DFT results

O12 Po1 Tl6 [R-3] / r2SCAN meta-GGA / calculated band gap: 0.00 eV
Pt3 Si1 Sr1 [C2/m] / r2SCAN meta-GGA / width of hyperbolic range: 0.00 eV / mean interband ε2 from 800 to 2500 nm: 36
Ga1 Mg8 Sn2 [C2/m] / r2SCAN meta-GGA / electrons per atom (filled shells, Sn 5p): 4.3 / band centre from the Fermi level (filled shells, Sn 5p): -3.04 eV
Ba2 Bi2 O5 [P2_1/c] / r2SCAN shifted to the HSE06 gap / refractive index at long wavelengths: 2.17 / electronic permittivity: 4.73 / refractive index at 589 nm: 2.27 / birefringence at long wavelengths: 0.097 / birefringence at 589 nm: 0.131 / Abbe number: 17
Ba2 Mn1 Se5 Sn1 [Cmc2_1] / r2SCAN+rVV10 / states at the Fermi level: 0.14 per eV per atom
rock-salt NaF / r2SCAN meta-GGA / electrons per atom (filled shells, F 2p): 5.8 / band centre from the valence band top (filled shells, F 2p): -0.61 eV
BeAl2SiN4 [I-42m] / r2SCAN meta-GGA / electron mass (in the ab plane): 0.33 m_e / electron mass (along c): 0.54 m_e
BaFeAgP [P4/nmm] / r2SCAN meta-GGA / mean spins with what they induce (Fe): 2.51 μB
Fe1 Na3 O12 S3 [R-3] / r2SCAN+U / elastic constant (C11): 71.1 GPa / elastic constant (C12): 27.0 GPa / elastic constant (C13): 29.1 GPa / elastic constant (C33): 101 GPa / elastic constant (C44): 16.0 GPa / elastic constant (C14): -5.9 GPa
Ca5LaPd6 [Cmmm] / r2SCAN meta-GGA / elastic constant (C44): 23.4 GPa / elastic constant (C55): 22.1 GPa / elastic constant (C66): 28.0 GPa
Ir2CrGa [I4/mmm] / r2SCAN meta-GGA / log moment slope with log volume: 1.16 / hydrostatic bulk modulus: 253 GPa
Ir1 Tc1 [P-6m2] / r2SCAN meta-GGA / interband ε2 (3 eV): 31 / interband ε2 (5 eV): 12
Fe12 Lu2 P7 [P-6] / r2SCAN meta-GGA / magnetic moment: 0.00 μB per atom
MgZr6Zn23 [Fm-3m] / r2SCAN meta-GGA / volume: 15.8 Å³ per atom
Pb3 Th5 [P6_3/mcm] / r2SCAN meta-GGA / interband ε2 (3 eV): 13 / interband ε2 (5 eV): 9.0
Ge1 In1 Pt6 [P4/mmm] / r2SCAN meta-GGA / interband ε2 (0.5 eV): 10 / interband ε2 (0.75 eV): 19 / interband ε2 (1 eV): 27 / interband ε2 (1.25 eV): 31 / interband ε2 (1.5 eV): 38 / interband ε2 (2 eV): 37